Simulation summary

The Sb_Si–V_Si complex in diamond cubic silicon in No. 227 (charge 0, spin 1/2, about Cs symmetry, nucleus: Si with 4 Si at 2.34 to 2.38 Å, 5.92 Å from the atom with the most spin, mean of 2 alike) was studied in PBEsol on HSE06 geometries (remark: the ground state is unsure), where its net spin within the atom's Voronoi cell equals 0.019 electrons.

An In atom (neighbours O at 2.06, 2.08, 2.14, 2.19 and 2.23 Å; nearest metal Zn at 3.06 Å; 5.03 Å from the defect) at interstitial H (charge 0; as H on metal; nearest metals Zn at 1.7 Å, Zn at 1.7 Å, Zn at 2.6 Å, Zn at 2.7 Å and Zn at 3.0 Å) in amorphous InGaZnO4 (cooled at 270 K/ps) was studied in r²SCAN (remark: a learned potential made the glass; this form is never the stable one in HSE06), where its integrated s spin density within the atom's PAW sphere equals -0.001 electrons, its l = 1 projected spin population in the atom's PAW augmentation sphere equals 0.000 electrons and its nd↑ − nd↓ in the atom's PAW sphere equals 0.001 electrons.

Within HSE06 ΔSCF on r2SCAN+rVV10 geometries, a surface Al atom (bonded to 6 O; 1.0 Å below the surface's top heavy atom; one of 7 alike) of bare α-Al2O3(0001) is found to have an EB(Al 2p3/2) − EB(substrate Al 2p3/2) of -0.52 eV.

The initial uptake of RuO4 after the inhibitor trimethoxy(phenyl)silane (100 Pa; a full layer wherever it stays) on bare TiN(100) substrate compared with an amorphous Si3N4 substrate exposing 4.3 NH2 and 4.3 NH sites per nm² (precursor at 10 Pa) was studied in transition-state theory on optB88-vdW//r2SCAN+rVV10 (no better than guessing on published processes) (remark: r2SCAN+rVV10 missed its lab check on sticking probabilities; first steps on ideal surfaces, not a film's selectivity; one patch of a glass that a learned potential made; the limits are for a further step that takes 1 s or no time; the slab has a lower form; this approach missed its lab check on selectivity; uptake on TiN(100) may be too high), where its log₁₀ of uptake rate on TiN(100) over Si3N4 (lower limit, 350 °C) equals 6.7 and its upper bound on log10(r_TiN(100)/r_Si3N4) at 350 °C equals 8.4.